WNbS₄ (P6̄m2) was studied in LDA (remark: doubtful), where its electronic density of states near the Fermi level (within about 0.4 eV) equals 0.372 states/eV per atom.

Within PBEsol, MnCoP (P-62m) (remark: doubtful: the average over energy may be far from the value at the Fermi level itself, and can even change the other way) is found to have an electronic density of states near the Fermi level (within about 0.4 eV) of 0.691 states/eV per atom and a spin polarization near EF of -24.50 %.

Within PBE+D3(BJ), the Cuᵢ⁰ defect in GeSi₃C₃Sn (P3m1) (32-atom cell) is found to have an electronic density of states near the Fermi level (within about 0.4 eV) of 0.140 states/eV per atom.

PdCo₂ (Immm) was studied in AM05, where its electronic density of states near the Fermi level (within about 0.4 eV) equals 1.097 states/eV per atom, its spin polarization near EF equals -68.25 % and its largest local magnetic moment (spin contribution) equals 1.758 μ_B.

Zr4C3N (R-3m) was studied in LDA, where its electronic density of states near the Fermi level (within about 0.4 eV) equals 0.172 states/eV per atom.

MoGaAs (Fmm2) (under +0.8% of biaxial strain in the (110) plane) was studied in rev-vdW-DF2, where its electronic density of states near the Fermi level (within about 0.4 eV) equals 0.279 states/eV per atom.

Within revTPSS, the V_{W}⁰ defect in W₂MoN₃ (R32) (24-atom cell) is found to have an electronic density of states near the Fermi level (within about 0.4 eV) of 0.439 states/eV per atom.

PdPb2 (I4/mcm) was studied in r2SCAN, where its electronic density of states near the Fermi level (within about 0.4 eV) equals 0.453 states/eV per atom.

InZr₂C MAX phase was studied in r²SCAN+rVV10, where its electronic density of states near the Fermi level (within about 0.4 eV) equals 0.285 states/eV per atom.

Within PBEsol, Fe₂BaSe₃ (Cmcm) is found to have an electronic density of states near the Fermi level (within about 0.4 eV) of 0.688 states/eV per atom.

Within r2SCAN, the Ru_{Ti} defect (site 2 of 2) in ZrTi₂CrN₄ (P1) (1 in 8) is found to have an electronic density of states near the Fermi level (within about 0.4 eV) of 0.367 states/eV per atom, a spin polarization near EF of -8.06 %, a total spin magnetic moment of the cell of 6.512 μ_B and a largest local magnetic moment (spin contribution) of 2.203 μ_B.

Within LDA, B2 ZnAg (remark: doubtful) is found to have an electronic density of states near the Fermi level (within about 0.4 eV) of 0.230 states/eV per atom.

Within LDA, the Cu_{Ni} defect in NiZr₂ (I4/mcm) (under +1.2% of biaxial strain in the (001) plane, 12.5% Cu) is found to have an electronic density of states near the Fermi level (within about 0.4 eV) of 1.065 states/eV per atom.

Within LDA, TaWSe₄ (P6̄m2) is found to have an electronic density of states near the Fermi level (within about 0.4 eV) of 0.372 states/eV per atom.

tetragonal CrB (I41/amd) was studied in LDA, where its electronic density of states near the Fermi level (within about 0.4 eV) equals 0.638 states/eV per atom.

Within PBE, BiLa₄Sb (I4mm) is found to have an electronic density of states near the Fermi level (within about 0.4 eV) of 1.215 states/eV per atom.

Within PBE+D3(BJ), the Bi_{Te} defect (next to 3 Ta) in TaScSe₂Te₂ (P3m1) (12.5% Bi) is found to have an electronic density of states near the Fermi level (within about 0.4 eV) of 0.506 states/eV per atom.

Within r2SCAN, the N_{O} defect (2-fold site) in Ta₂CaPbO₆ (I4̄2m) (16.7% N) is found to have an electronic density of states near the Fermi level (within about 0.4 eV) of 0.233 states/eV per atom.

Within LAK, TlAlTi₆N₂ (Fm3̄m) (remark: doubtful) is found to have an electronic density of states near the Fermi level (within about 0.4 eV) of 1.014 states/eV per atom.

An atomically thin sheet of VWS₄ was studied in PW91, where its electronic density of states near the Fermi level (within about 0.4 eV) equals 0.473 states/eV per atom.

A (112̄0)-oriented surface of manganese monoantimonide (MnSb) (P6₃/mmc) (8.0 Å film) was studied in WC, where its electronic density of states near the Fermi level (within about 0.4 eV) equals 0.774 states/eV per atom, its spin polarization near EF equals -21.50 % and its largest local magnetic moment (spin contribution) equals 3.415 μ_B.

Within optB88-vdW, TaScH₂ (Pmmm) (under -0.75% of biaxial strain in the (001) plane ({001} on the underlying tetragonal axes)) is found to have an electronic density of states near the Fermi level (within about 0.4 eV) of 0.397 states/eV per atom.

Within PBE, the V_{Se}⁰ defect in CsSeO₄ (I4₁/amd) (24-atom cell) is found to have an electronic density of states near the Fermi level (within about 0.4 eV) of 0.592 states/eV per atom.

Within LDA+SOC, thorium hexaboride (ThB₆) (Pm3̄m) (remark: doubtful: the k-mesh, or the interpolation on it, may be too coarse) is found to have an electronic density of states near the Fermi level (within about 0.4 eV) of 0.244 states/eV per atom.